Computed values

CdLaAu₂Zn₂ [P3̄m1]
functional: PBEsol
remark: doubtful: it relaxed to a cell whose proportions differ from the given one's by over 8%
heat of formation: -0.47 eV atom⁻¹

Ag8Al3Ga3 [Pm], Pm order with 67% unlike pairs
functional: HSE06
remark: doubtful: it includes the strain energy of another functional's geometry
heat of formation: -0.01 eV atom⁻¹

Y₃TaS₇ [Cmcm]
functional: r2SCAN-L
remark: doubtful: it includes the strain energy of another functional's geometry
heat of formation: -1.84 eV atom⁻¹

C₁₄H₄I₆N₄ [P1̄]
functional: PET-MAD-S 1.6+D3(BJ) (machine-learned potential)
heat of formation: 0.12 eV atom⁻¹

LaPd₂Sb [Fm3̄m]
functional: MACE-MPA-0 (machine-learned potential)
heat of formation: -0.82 eV atom⁻¹

ZrRh₂Cu [I4/mmm]
functional: r2SCAN
heat of formation: -0.58 eV atom⁻¹

Rb₄AgH₅ [R3̄m]
functional: HSE06
heat of formation: 0.03 eV atom⁻¹

HfTiNi4Si4 [Cmmm]
functional: PBEsol
heat of formation: -0.76 eV atom⁻¹

Mo2C [P-31m]
functional: LAK
remark: doubtful: it includes the strain energy of another functional's geometry
heat of formation: -0.10 eV atom⁻¹
experiment: Mo2C (phase not stated): formation enthalpy = -11 kcal/mol (298 K, combustion calorimetry)

ordered Cd₀.₄Hg₀.₂Zn₀.₄Te [R3m], R3m ordering, 10% unlike pairs
functional: PBEsol
heat of formation: -0.32 eV atom⁻¹

ordered Cd₀.₂Zn₀.₈S₀.₄Te₀.₆ [Cm]
functional: PET-OMAD-S (machine-learned potential)
heat of formation: -0.52 eV atom⁻¹

Ba₆Au₃Sb₂As [C2/c]
functional: PBEsol
heat of formation: -0.94 eV atom⁻¹

TaSn₃Se₆Te₂ [P6̄m2]
functional: HSE06+D3(BJ)
remark: doubtful: it includes the strain energy of another functional's geometry
heat of formation: -0.19 eV atom⁻¹

Ni3Cu2Ga [Cmmm]
functional: PET-OMat-S (machine-learned potential)
heat of formation: -0.16 eV atom⁻¹

ordered Hf₂NiAs₀.₇₅P₀.₂₅ [Cm]
functional: r2SCAN
heat of formation: -0.90 eV atom⁻¹

ZnWO₄ (zinc tungstate) [I4₁/a]
functional: HSE06
heat of formation: -1.83 eV atom⁻¹
experiment: ZnWO4 (monoclinic, P2/c): formation enthalpy = -1273.8 kJ/mol, or -2.2003 eV/atom (298 K)

TiMnRhGe [F-43m]
functional: BLYP
heat of formation: -0.41 eV atom⁻¹

CoNi₅Ti [I4mm]
functional: r2SCAN
heat of formation: -0.05 eV atom⁻¹

MgPd₂Ag [P4/mmm]
functional: optB88-vdW
heat of formation: -0.47 eV atom⁻¹

FePt₃Ni₂ [P1], P1-ordered
functional: r2SCAN-L
remark: doubtful: it includes the strain energy of another functional's geometry
heat of formation: -0.11 eV atom⁻¹

ZnPd₂In [Fm3̄m]
functional: GAM
heat of formation: -0.59 eV atom⁻¹

Cd₂ZnSe₂Te [I4̄m2]
functional: MS-B86bl
remark: doubtful: it includes the strain energy of another functional's geometry
heat of formation: -0.51 eV atom⁻¹

CrFe₂ZnN [P4/mmm]
functional: RPA@PBEsol
remark: doubtful: it includes the strain energy of another functional's geometry
heat of formation: -0.06 eV atom⁻¹

MnRePt6Ni [Fmm2]
functional: PET-OMat-S (machine-learned potential)
heat of formation: -0.19 eV atom⁻¹